Computed values

Formula & Space group & Theory & Remark & Energy of formation [eV/atom] \\
\hline
NaLiCa$_{2}$Cl$_{6}$ & No. 146 & GGA-PBEsol & - & -2.20 \\
C$_{2}$H$_{4}$N$_{4}$ & No. 9 & PET-MAD-S 1.6+D3(BJ) (machine-learned potential) & - & 0.02 \\
Ru$_{4}$PtNi & No. 156 & HSE & - & 0.14 \\
Ge$_{2}$Te$_{2}$Se & No. 36 & HSE & doubtful: it includes the strain energy of another functional's geometry & -0.02 \\
Ni$_{3}$Ga & No. 139 & PET-OMat-S (machine-learned potential) & - & -0.27 \\
C$_{16}$H$_{22}$Br$_{6}$F$_{2}$As$_{2}$Sn & No. 2 & PET-MAD-S 1.6+D3(BJ) (machine-learned potential) & - & -0.28 \\
Ti$_{5}$Mn$_{3}$ & No. 123 & GGA-PBEsol & - & -0.22 \\
C$_{3}$H$_{9}$ClSn & No. 11 & PBEsol+D3(BJ) & doubtful: it includes the strain energy of another functional's geometry & -0.23 \\